Calculations on orthorhombic C₈H₇F₃O [P2₁2₁2₁, #19] with HSE06 yield a computed band-gap energy of 5.16 eV.